Simulation summary

1. Sc5Mg4Rh in P4/mmm: r2SCAN meta-GGA L* value 77, CIE 1976 a* coordinate 1, color parameter b* 3, C* (CIELAB color) 3
2. Cs$_{2}$VSeS$_{2}$ in C2/m: HSE06 hybrid DFT calculated bandgap 2.04 eV
3. ordered Ba$_{0.25}$Sr$_{0.75}$Cl$_{2}$ in Pm$\bar{3}$m: r²SCAN+rVV10 shifted to the HSE06 gap direct-transition absorption onset at α = 10 × 10⁴ cm⁻¹ 7.69 eV, absorption coefficient at 589 nm from direct transitions 0.00 per μm, η$_{max}$ of an ideal 0.5 μm thick solar cell (direct transitions only) 0.0 %
4. C$_{10}$H$_{10}$BrClN$_{2}$OS in P$\bar{1}$: r²SCAN+rVV10 calculated smallest direct gap 2.67 eV